Relaxed structures from a DFT study of B on Al's site next to Ca on Al's site in AlN (P63mc)

They can include metastable forms, forms that only their symmetry keeps from distorting, and reference structures, such as a clean host or a free molecule. Many lattices were held, and may come from another functional. Learned potentials proposed many of the starting structures, and made any amorphous part.

A supercell with the defect (34 Al, 1 B, 1 Ca and 36 N atoms, charge +1, net moment 2 μB), relaxed in r2SCAN:
72
Lattice="-7.7678 -2.6908 -4.9789 7.7678 2.6908 -4.9789 4.6607 -8.0725 4.9789" pbc="T T T"
N -1.186 -0.704 -8.174
N 1.641 -0.917 -8.052
Al 0.139 -1.822 -7.424
N -1.573 -4.472 -5.61
N 1.541 -4.475 -5.575
N 4.654 -4.506 -5.578
N 4.669 1.176 -5.581
N 0.068 -1.795 -5.547
N 3.307 -1.795 -5.509
N -3.073 -1.788 -5.427
Al 6.344 1.87 -5.086
Al 1.539 -6.274 -4.982
Al 4.68 -6.28 -4.987
Al 3.106 -3.651 -4.961
Al -3.101 -3.573 -4.958
Al -0.016 -3.597 -4.973
Al -1.524 -0.895 -4.953
Al 1.644 -0.89 -4.958
B 4.659 -1.511 -4.826
N 4.658 -1.303 -3.396
N -4.676 -6.274 -3.075
N 1.531 -6.307 -3.081
N 4.685 -6.278 -3.091
N 7.765 -6.276 -3.074
N -1.599 -6.223 -3.073
N 3.063 -3.678 -3.071
N 6.223 -3.659 -3.085
N -3.103 -3.566 -3.065
N -0.035 -3.606 -3.062
N -1.515 -0.879 -3.052
N 1.585 -0.904 -3.079
N 7.737 -0.893 -3.076
Ca 4.726 0.83 -2.716
Al -3.12 -7.182 -2.503
Al -0.063 -7.154 -2.498
Al 6.233 -7.187 -2.503
Al 3.118 -7.079 -2.455
Al -4.58 -4.497 -2.458
Al -1.607 -4.463 -2.456
Al 1.504 -4.518 -2.474
Al 4.656 -4.496 -2.475
Al 7.771 -4.502 -2.493
Al 3.086 -1.887 -2.524
Al 6.232 -1.884 -2.522
Al -3.097 -1.771 -2.549
Al 0.026 -1.804 -2.512
Al 9.313 -1.801 -2.497
N -1.551 -9.886 -0.582
N -0.019 -7.169 -0.6
N 3.097 -7.172 -0.585
N 6.202 -7.199 -0.619
N 1.49 -4.488 -0.576
N 4.644 -4.495 -0.582
N 7.745 -4.437 -0.608
N 10.875 -4.43 -0.621
N 0.043 -1.818 -0.619
N 3.144 -1.806 -0.629
N -1.749 -4.468 -0.527
Al 0.018 -8.976 -0.004
Al -1.571 -6.332 0.01
Al 1.529 -6.286 0.002
Al 4.656 -6.29 0.007
Al 7.654 -6.206 -0.001
Al -0.074 -3.587 0.012
Al 3.081 -3.597 -0.003
Al 6.181 -3.563 0.007
Al 1.603 -0.917 -0.013
N 7.543 -6.164 1.829
N 1.532 -6.277 1.892
N 4.621 -6.278 1.892
Al 3.089 -7.153 2.466
Al 6.167 -7.169 2.493

A supercell with the defect (34 Al, 1 B, 1 Ca and 36 N atoms, charge +1, net moment 2 μB), relaxed in HSE06:
72
Lattice="-7.7678 -2.6908 -4.9789 7.7678 2.6908 -4.9789 4.6607 -8.0725 4.9789" pbc="T T T"
N -1.183 -0.7 -8.178
N 1.639 -0.918 -8.051
Al 0.148 -1.829 -7.42
N -1.574 -4.47 -5.611
N 1.54 -4.474 -5.575
N 4.654 -4.506 -5.578
N 4.667 1.183 -5.589
N 0.069 -1.794 -5.545
N 3.312 -1.794 -5.506
N -3.072 -1.787 -5.424
Al 6.346 1.873 -5.104
Al 1.537 -6.273 -4.983
Al 4.68 -6.279 -4.987
Al 3.106 -3.652 -4.961
Al -3.101 -3.574 -4.955
Al -0.017 -3.598 -4.973
Al 1.647 -0.89 -4.956
Al -1.523 -0.894 -4.948
B 4.661 -1.519 -4.825
N 4.658 -1.305 -3.399
N -4.677 -6.273 -3.074
N 1.529 -6.306 -3.081
N 4.682 -6.283 -3.09
N 7.764 -6.276 -3.076
N -1.6 -6.222 -3.073
N 3.062 -3.681 -3.07
N 6.224 -3.662 -3.086
N -3.103 -3.566 -3.064
N -0.036 -3.606 -3.061
N 1.586 -0.905 -3.078
N 7.735 -0.893 -3.075
N -1.513 -0.878 -3.048
Ca 4.729 0.821 -2.707
Al -3.099 -1.77 -2.562
Al -3.12 -7.182 -2.503
Al -0.066 -7.157 -2.5
Al 6.233 -7.187 -2.503
Al 3.115 -7.067 -2.451
Al -4.579 -4.496 -2.457
Al -1.609 -4.464 -2.455
Al 1.502 -4.518 -2.474
Al 4.658 -4.498 -2.477
Al 7.771 -4.503 -2.492
Al 3.087 -1.89 -2.526
Al 6.23 -1.889 -2.524
Al 0.028 -1.804 -2.513
Al 9.312 -1.802 -2.497
N -1.551 -9.887 -0.582
N -0.02 -7.168 -0.601
N 3.095 -7.172 -0.585
N 6.202 -7.2 -0.618
N 1.488 -4.488 -0.575
N 4.644 -4.495 -0.583
N 7.744 -4.436 -0.607
N 10.875 -4.428 -0.621
N 0.043 -1.819 -0.618
N 3.145 -1.807 -0.63
N -1.753 -4.467 -0.525
Al 0.017 -8.975 -0.006
Al -1.571 -6.333 0.01
Al 1.527 -6.285 0.002
Al 4.657 -6.289 0.007
Al 7.649 -6.201 0.004
Al -0.075 -3.588 0.013
Al 3.081 -3.597 -0.003
Al 6.181 -3.562 0.006
Al 1.605 -0.917 -0.014
N 7.552 -6.168 1.831
N 1.532 -6.277 1.893
N 4.621 -6.277 1.891
Al 6.17 -7.166 2.491
Al 3.09 -7.149 2.466

A supercell with the defect (34 Al, 1 B, 1 Ca and 36 N atoms, charge +1, net moment 2 μB), relaxed in PBEsol:
72
Lattice="-7.7678 -2.6908 -4.9789 7.7678 2.6908 -4.9789 4.6607 -8.0725 4.9789" pbc="T T T"
N -1.233 -0.744 -8.151
N 1.648 -0.923 -8.048
Al 0.11 -1.806 -7.437
N -1.569 -4.469 -5.607
N 1.549 -4.476 -5.574
N 4.657 -4.507 -5.58
N -3.082 -1.787 -5.468
N 0.074 -1.797 -5.545
N 3.315 -1.786 -5.511
N 4.672 1.13 -5.546
Al 1.547 -6.275 -4.98
Al 4.679 -6.284 -4.973
Al -3.101 -3.567 -4.966
Al -0.009 -3.595 -4.976
Al 3.112 -3.642 -4.963
Al -1.526 -0.903 -4.972
Al 1.647 -0.896 -4.968
Al 6.337 1.851 -5.036
B 4.663 -1.483 -4.839
N 4.661 -1.292 -3.4
N -4.669 -6.274 -3.074
N 1.54 -6.309 -3.079
N 4.689 -6.263 -3.084
N 7.77 -6.278 -3.065
N -1.596 -6.224 -3.073
N 3.069 -3.67 -3.072
N -3.099 -3.563 -3.07
N -0.026 -3.611 -3.063
N 6.224 -3.647 -3.083
N -1.519 -0.888 -3.062
N 1.589 -0.902 -3.081
N 7.75 -0.895 -3.076
Ca 4.674 0.851 -2.759
Al -3.121 -7.183 -2.501
Al 6.226 -7.194 -2.512
Al -0.05 -7.122 -2.481
Al 3.133 -7.12 -2.469
Al -4.58 -4.496 -2.459
Al -1.599 -4.455 -2.454
Al 1.516 -4.519 -2.475
Al 4.658 -4.492 -2.472
Al 7.775 -4.497 -2.499
Al 3.091 -1.883 -2.52
Al 6.239 -1.864 -2.52
Al -3.092 -1.775 -2.505
Al 0.024 -1.807 -2.513
Al 9.316 -1.797 -2.498
N -1.549 -9.888 -0.574
N -0.017 -7.168 -0.593
N 3.1 -7.174 -0.586
N 6.197 -7.203 -0.624
N 1.494 -4.489 -0.576
N 4.646 -4.493 -0.577
N 7.747 -4.43 -0.609
N 10.877 -4.439 -0.618
N 0.045 -1.82 -0.621
N 3.146 -1.806 -0.627
N -1.748 -4.461 -0.53
Al 7.666 -6.217 -0.051
Al 0.021 -8.979 0.006
Al -1.572 -6.322 0.013
Al 1.541 -6.285 0
Al 4.656 -6.292 -0.001
Al -0.071 -3.587 0.012
Al 3.082 -3.596 -0.002
Al 6.18 -3.56 0.004
Al 1.599 -0.924 -0.002
N 7.481 -6.132 1.807
N 1.539 -6.277 1.892
N 4.621 -6.279 1.891
Al 3.083 -7.169 2.469
Al 6.138 -7.19 2.512

A supercell with the defect (34 Al, 1 B, 1 Ca and 36 N atoms, charge +1, net moment 2 μB), relaxed in RPBE:
72
Lattice="-7.7678 -2.6908 -4.9789 7.7678 2.6908 -4.9789 4.6607 -8.0725 4.9789" pbc="T T T"
N -1.228 -0.742 -8.152
N 1.649 -0.923 -8.048
Al 0.114 -1.807 -7.436
N -1.57 -4.468 -5.608
N 1.548 -4.475 -5.574
N 4.657 -4.507 -5.58
N 4.672 1.133 -5.554
N -3.082 -1.786 -5.458
N 0.073 -1.797 -5.545
N 3.312 -1.784 -5.512
Al 1.546 -6.274 -4.98
Al 4.679 -6.283 -4.975
Al -3.101 -3.567 -4.963
Al -0.01 -3.595 -4.977
Al 3.111 -3.642 -4.964
Al -1.525 -0.902 -4.968
Al 1.646 -0.896 -4.967
Al 6.342 1.852 -5.039
B 4.663 -1.488 -4.836
N 4.661 -1.289 -3.397
N -4.671 -6.274 -3.075
N 1.54 -6.312 -3.079
N 4.69 -6.263 -3.085
N 7.769 -6.277 -3.063
N -1.597 -6.222 -3.074
N 3.068 -3.672 -3.072
N -3.099 -3.565 -3.069
N -0.026 -3.611 -3.064
N 6.225 -3.648 -3.083
N -1.516 -0.888 -3.059
N 1.59 -0.902 -3.08
N 7.748 -0.895 -3.076
Ca 4.675 0.852 -2.745
Al -3.121 -7.183 -2.502
Al 6.226 -7.194 -2.513
Al -0.053 -7.123 -2.483
Al 3.134 -7.118 -2.469
Al -4.579 -4.496 -2.46
Al -1.599 -4.455 -2.454
Al 1.514 -4.521 -2.475
Al 4.659 -4.491 -2.473
Al 7.774 -4.497 -2.498
Al 3.09 -1.885 -2.521
Al 6.238 -1.867 -2.521
Al -3.092 -1.776 -2.518
Al 0.026 -1.808 -2.513
Al 9.315 -1.798 -2.498
N -1.548 -9.888 -0.574
N -0.017 -7.169 -0.594
N 3.1 -7.175 -0.586
N 6.197 -7.205 -0.624
N 1.494 -4.49 -0.576
N 4.647 -4.493 -0.578
N 7.748 -4.43 -0.609
N 10.876 -4.44 -0.617
N 0.047 -1.821 -0.621
N 3.147 -1.806 -0.628
N -1.746 -4.458 -0.53
Al 0.02 -8.978 0.008
Al -1.572 -6.322 0.012
Al 1.541 -6.286 0
Al 4.655 -6.292 -0.002
Al 7.661 -6.215 -0.05
Al -0.07 -3.588 0.013
Al 3.082 -3.596 -0.003
Al 6.181 -3.559 0.003
Al 1.6 -0.924 -0.003
N 7.48 -6.133 1.807
N 1.538 -6.277 1.892
N 4.619 -6.278 1.891
Al 3.083 -7.167 2.47
Al 6.136 -7.189 2.511
